SiCH₃* + H* → CH₄* + Si* step on the Si-terminated (111) facet of CoSi₂
functional: harmonic transition-state theory on r2SCAN+rVV10//rev-vdW-DF2
remark: the same calculation in rev-vdW-DF2 missed its lab check on barriers
log10 of the forward rate constant in s⁻¹ at 200 °C, per site at unit coverages: -13.6
log10 of the forward rate constant in s⁻¹ at 300 °C, per site at unit coverages: -8.9
log10 of the forward rate constant in s⁻¹ at 400 °C, per site at unit coverages: -5.6
common logarithm of the rate constant of the back reaction in s⁻¹ per site, at 300 °C and unit coverages: -3.7

Ca₂Ir₂Si (space group C2/c, no. 15), relaxed using the r2SCAN functional, b the shortest axis and a the longest
functional: r2SCAN
resistivity-mean free path product ρλ in the constant-λ approximation (from the orientationally averaged conductivity): 39.6 ×10⁻¹⁶ Ω m²